First-principles data

Compound; Case; Method; Remark; Result
clean TiN(100); "reaction Ru(tmm)(CO)3 → Ru(tmm)(CO)2* + CO* (Ru(tmm)(CO)3 = tricarbonyl(trimethylenemethane)ruthenium) at a full inhibitor layer of acetone (bound by acetone → C3H5O* + ½ H2; 3.4 per nm²), surface cell area 1.78 nm²"; rev-vdW-DF2//r²SCAN+rVV10; "not checked against measurements; its electronic state is in doubt; other bonds change too"; ΔE_rxn (separated reactants → adsorbed products) 0.64 eV
aminated m-HfO2(001) (3.8 μ-NH2 and 3.8 μ-OH per nm²); HfCl4 adsorbed, at a gas pressure of 10 Pa, in a 1.06 nm² simulation cell; transition-state theory on optB88-vdW//r²SCAN+rVV10; "not checked against measurements; the slab has a lower form"; log10(θ) at adsorption-desorption equilibrium for the intact molecule, 250 °C, reactions ignored 0.0
dried non-crystalline SiO2 featuring exposed, strained Si sites and free OH groups at an areal density of 1.4 nm⁻²; "reaction Hf(MeCp)2Me(OMe) → Hf(MeCp)2(OMe)* + Me* (opening one of the surface's Si-O bonds; Hf(MeCp)2Me(OMe) = methoxo(methyl)bis(methylcyclopentadienyl)hafnium), surface cell area 1.45 nm²"; HSE06-D3(BJ)//r²SCAN+rVV10; "r2SCAN+rVV10 missed its lab check on barriers; a higher saddle may lie on the way; one patch of a glass that a learned potential made; the slab has a lower form"; "reaction barrier from the adsorbed state 0.86 eV; apparent activation energy relative to the separated reactants -1.37 eV"
pristine Cu(111); "reaction Si2Cl6 → Si2Cl5* + Cl* at a full inhibitor layer of aniline (bound by aniline → C6H6N* + ½ H2; 5.4 per nm²), less one molecule per cell,, surface cell area 1.48 nm²"; r²SCAN+rVV10; "an unconfirmed saddle; the inhibitors move aside, over an unknown barrier"; "shorter of the two reacting Si-Cl distances at the TS 2.02 Å; larger reactive Si-Cl separation at the transition state 2.56 Å; length of the reacting Si–Cu bond in the transition-state structure 3.98 Å; length of the reacting Cl–Cu bond in the transition-state structure 2.95 Å"
pristine Ru(0001); "reaction C8H18O3P* + H2O → OctPO3H2 + OH* at a full inhibitor layer of octylphosphonic acid (bound by OctPO3H2 → PC8H18O3* + ½ H2; 5.7 per nm²), surface cell area 1.57 nm²"; optB88-vdW//r²SCAN+rVV10; "r2SCAN+rVV10 missed its lab check on layers' densities and losses; other bonds change too; the gaseous product is hardly bound there"; ΔE_rxn (separated reactants → adsorbed products) 2.27 eV
pristine W(110); "reaction [C4H9S]* + Mo(NMe2)4 → NMe2* + [C4H9S]Mo(NMe2)3 (Mo(NMe2)4 = tetrakis(dimethylamido)molybdenum) at a full inhibitor layer of butanethiol (bound by BuSH → C4H9S* + ½ H2; 6.1 per nm²), at a gas pressure of 10 Pa, in a 1.48 nm² simulation cell"; transition-state theory on r²SCAN+rVV10; "not checked against measurements; a structure isn't fully relaxed; an inhibitor lifts off the surface, over an unknown barrier; from a constrained structure, not a true saddle; its electronic state is in doubt; the final products' energy is unknown; with estimated vibrations"; "log10(r_net / s⁻¹) per site at 150 °C, competing reactions neglected -95.7; log10(r_net / s⁻¹) per site at 250 °C, competing reactions neglected -78.6; log10(r_net / s⁻¹) per site at 350 °C, competing reactions neglected -66.9"
amorphous Al2O3 with 7.2 F per nm²; reaction F* + HfCl4 → Cl* + HfFCl3, 1.11 nm² cell, gas at 10 Pa; transition-state theory on HSE06-D3(BJ)//r²SCAN+rVV10; "r2SCAN+rVV10 missed its lab check on sticking probabilities; a higher saddle may lie on the way; a lower path may exist; includes a rearrangement of the surface; one patch of a glass that a learned potential made; other bonds change too; the saddle may be that of another motion; the slab has a lower form"; "base-10 logarithm of the unimolecular rate constant from the adsorbed state in s⁻¹ at 250 °C 5.1; base-10 logarithm of the per-site forward rate in s⁻¹ at 250 °C, assuming no reverse reaction 4.1"
a-Si3N4 with 4.3 NH2/nm² and 4.3 NH/nm²; "reaction C11H19O2* + H2O → Hthd + OH* at a full inhibitor layer of 2,2,6,6-tetramethyl-3,5-heptanedione (enol) (bound by Hthd + NH2* → C11H19O2* + NH3; 1.7 per nm²), surface cell area 1.16 nm²"; r²SCAN+rVV10; "one patch of a glass that a learned potential made; the slab has a lower form"; "minimum possible magnitude of the transition state's imaginary frequency 148 1/cm; ZPE(TS) − ZPE(separated reactants) 0.03 eV"
amorphous MoO3 with 4.1 OH/nm² (native-oxide model for Mo) after O-H* + MoO2Br2 → O-MoO2Br* + HBr; reaction MoO2Br* + H2 → MoHO2* + HBr, surface cell area 1.46 nm²; HSE06-D3(BJ)//r²SCAN+rVV10; "not checked against measurements; one patch of a glass that a learned potential made; the precursor's own reaction is doubtful"; "reaction barrier from the adsorbed state 1.28 eV; apparent activation energy relative to the separated reactants 1.19 eV; ΔE_rxn (separated reactants → adsorbed products) 0.91 eV; ΔE, separated reactants → separated products 1.27 eV; overall energy change from isolated reactants to isolated products (with annealing of the surface) 1.13 eV; ΔE_des (gaseous product) 0.36 eV"
uncovered cubic TaN(100) in a distorted form; "reaction MoO2Cl2 → MoO2Cl* + Cl* at a full inhibitor layer of pyridine (bound by pyridine → C5H4N* + ½ H2; 5.2 per nm²), less one molecule per cell,, surface cell area 1.54 nm²"; optB88-vdW//r²SCAN+rVV10; "not checked against measurements; a lower path may exist; from a constrained structure, not a true saddle; its electronic state is in doubt; the ideal slab's distortion is peculiar to this cell; the top may be a constrained point on the way into the layer"; "apparent activation energy relative to the separated reactants -1.10 eV; ΔETS = ETS(with inhibitor) − ETS(without inhibitor), best site on each surface 3.98 eV"
silicon (100)-(2×1) surface in which every dimer carries one NH2 group and one hydrogen atom (NH2 always on the same side of the row); "tricarbonyl(trimethylenemethane)ruthenium adsorbed on a full inhibitor layer of butanethiol (bound by BuSH + NH2* → C4H9S* + NH3; 3.4 per nm²), less one molecule per cell,, at a gas pressure of 10 Pa, in a 1.18 nm² simulation cell"; transition-state theory on rev-vdW-DF2//r²SCAN+rVV10; "not checked against measurements; with estimated vibrations"; log10(θ) at adsorption-desorption equilibrium for the intact molecule, 250 °C, reactions ignored -9.2
pristine Mo(110); "reaction C8H18O3P* + H2 → OctPO3H2 + H* at a full inhibitor layer of octylphosphonic acid (bound by OctPO3H2 → PC8H18O3* + ½ H2; 5.9 per nm²), surface cell area 1.54 nm²"; optB88-vdW//r²SCAN+rVV10; r2SCAN+rVV10 missed its lab check on layers' densities and losses; "apparent activation energy relative to the separated reactants 1.25 eV; ΔE_rxn (separated reactants → adsorbed products) 1.25 eV; overall energy change from isolated reactants to isolated products (with annealing of the surface) 1.65 eV"